Computed values

PtAu2Sn4 (C2/m, #12) / r²SCAN+rVV10, from the optical spectrum / plasma energy of the free electrons: 5.95 eV
Mg2Pd3Sb (P-3m1, #164) / r²SCAN, from the optical spectrum / plasma energy of the free electrons: 5.90 eV
Sc3Tc (P63/mmc) / r²SCAN, from the optical spectrum / plasma energy of the free electrons: 3.19 eV
Pd32Ga3Te9 (R3) / r²SCAN, from the optical spectrum / plasma energy of the free electrons: 1.37 eV
Sc4Ni4Ge7 (I4/mmm) / r²SCAN, from the optical spectrum / plasma energy of the free electrons: 2.39 eV
δ-NiIn (Pm-3m, #221) / r²SCAN, from the optical spectrum / plasma energy of the free electrons: 6.97 eV
Pd3Zn (I4/mmm, #139) / r²SCAN, from the optical spectrum / plasma energy of the free electrons: 4.43 eV
Y4GaN3 (P6_3/mmc, #194) / r²SCAN, from the optical spectrum / plasma energy of the free electrons: 3.47 eV